Computed values

Task: estimate the GGA-PBEsol result for MgCd4Se2Te3 (R3m).
Answer: electron effective mass 0.07 electron masses

Task: estimate the r²SCAN result for tetragonal Pb₂Sn₂TeS₃ (P4/mmm).
Answer: density 6.509 g/cm³, mean distance to the nearest neighbour 3.022 Å, lattice constant a 6.079 Å, lattice constant c 6.044 Å, mean distance from S to its 6 nearest neighbours 3.034 Å and mean distance from Te to its 6 nearest neighbours 3.034 Å

Q: What does PBEsol+SOC give for a W_Ni center (site 1 of 2) in rhombohedral BaNi₄O₈ (R3̄m) (25% W substitution)?
A: The density of states within about 0.4 eV of the Fermi level is 0.374 states/eV per atom, the net spin moment of the cell is 3.993 μB, the largest spin moment on one atom is 0.946 μB and the largest orbital moment on one atom, in size is 0.069 μB.

Q: What does r²SCAN give for orthorhombic PbSnSTe (Pmm2)?
A: The volume is 30.0 Å³ per atom.

Q: What does HSE give for Pb8Sn2S5Se5 (P-1)?
A: The calculated widest gap near the Fermi level is 0.397 eV and the calculated gap between filled and empty levels is 0.397 eV.

Task: estimate the SCAN result for a Br_Se center (next to 3 Bi) in a sheet of Ge₂Bi₂Se₅ (20% Br substitution) (remark: doubtful).
Answer: work function 4.41 eV

Q: What does GGA-PBEsol give for a Cr_V center in rhombohedral BaVS₂O₈ (R3̄) (site fraction 1/4)?
A: The substitution energy is 1.05 eV.

Q: What does HSE give for the (010) facet of orthorhombic SrMgZn₂F₈ (Cmmm) (d_slab = 10.6 Å)?
A: The ionization energy is 9.03 eV.